compound; system; theory; remark; result
(101)-oriented alpha-cristobalite SiO2 with 4.9 Q3 Si-OH surface sites per nm²; "band of the Si-O stretch of OH bonded to Si (mixed with the bend of OH bonded to Si; the lower in wavenumber of 2 such; one mode per cell) at the reacting site after the step O-H* + MoCl5 → O-MoCl4* + HCl, cell area 1.6 nm²"; DFT-PBEsol; "not checked against measurements; the product may have lower forms"; infrared intensity (per cell, field normal to the surface) 33 km/mol
otherwise H-covered Si(111); band of the Si-H stretch of SiH bonded to three Si (one mode per cell) at the reacting site after the step SiH4(g) → SiH3* + H* (at two neighbouring top atoms (bare Si and bare Si)), 1.2 nm² cell; r2SCAN+rVV10; "not checked against measurements; the product may have lower forms"; infrared intensity (per cell, field normal to the surface) 11 km/mol
(0001)-oriented β-Si3N4 with 6.0 NH2 and 6.0 NH surface species per nm²; "band of the antisymmetric Si-C stretch of CH3 bonded to Si (mixed with the rock of CH3 bonded to Si; 2 modes per cell) at the reacting site after the step N-H* + SiMe3Cl → N-SiMe3* + HCl, cell area 1.5 nm²"; DFT-PBEsol; "not checked against measurements; the product may have lower forms; less sure, as it couples to atoms that were held; rough, from few k-points"; infrared intensity (per cell, summed over both in-plane directions) 140 km/mol
hydroxyl-covered α-Al2O3(1-102) with terminal OH at 4.1/nm² and bridge-bonded OH at 4.1/nm²; "band of the rock of CH3 bonded to Si (mixed with the antisymmetric Si-C stretch of CH3 bonded to Si; the 3rd highest in wavenumber of 3 such; 2 modes per cell) at the reacting site after the step O-H* + SiMe3(NMe2) → O-SiMe3* + HNMe2, cell area 1.2 nm²"; rev-vdW-DF2; "not checked against measurements; the product may have lower forms"; infrared intensity (per cell, field normal to the surface) 0.2 km/mol
hydroxylated monoclinic HfO2(-111) with terminal and bridging OH densities of 2.3 and 2.3 nm⁻² respectively; "band of the Hf-O stretch of O bonded to Hf and Mo (mixed with the Mo-O stretch of O bonded to three Hf and Mo; the higher in wavenumber of 2 such; one mode per cell) at the reacting site after the step O-MoO2Cl* + H2O → O-MoO2(OH)* + HCl (earlier: MoO2Cl2 binds at O-H and loses Cl as HCl), cell area 1.3 nm²"; rev-vdW-DF2; "not checked against measurements; the product may have lower forms"; infrared intensity (per cell, field normal to the surface) 33 km/mol
amorphous InGaZnO4 with 6.9 OH per nm²; "band of the Ga-O stretch of O bonded to Ga and Si (mixed with the Si-O stretch of O bonded to Ga and Si; 2 modes per cell) at the reacting site after the step O-H* + O-SiH2(NHtBu)* → (O)2SiH2* + tBuNH2 (earlier: SiH2(NHtBu)2 binds at O-H and loses NHtBu as tBuNH2), 1.2 nm² cell"; r2SCAN+rVV10; "not checked against measurements; one small patch, and a learned potential made the glass; the product may have lower forms"; infrared intensity (per cell, field normal to the surface) 11 km/mol